First-principles data

compound & space group & system & theory & total magnetic moment per atom [μB/atom] \\
\hline
Fe5Ga & Cmmm & -0.8% biaxial strain in the (001) plane & r²SCAN+rVV10 & 2.18 \\